Computed values

crystal  space group  case  method  mean density of states in a window of roughly ±0.2 eV centred on E_F [states/eV per atom]
Ta2VC3  P-3m1  -2.4% uniaxial strain along [0001], other dimensions held  optB88-vdW  0.406